Within transition-state theory on optB88-vdW//r2SCAN+rVV10, the reaction Ru(tmm)(CO)3 → Ru(tmm)(CO)2* + CO* (Ru(tmm)(CO)3 = tricarbonyl(trimethylenemethane)ruthenium) on clean Cu(100) (1.01 nm² cell, gas at 10 Pa) (remark: r2SCAN+rVV10 missed its lab check on sticking probabilities; a higher saddle may lie on the way; the adsorbed molecule has a nearly broken bond) is found to have an activation energy of the reaction from the adsorbed state, from the local Arrhenius slope at 250 °C of 0.91 eV, a log10 of the surface reaction rate constant relative to the adsorbed state, k in s⁻¹, T = 250 °C of 3.9 and a lg(rf / s⁻¹) per site, reverse reaction excluded, T = 250 °C of 3.5.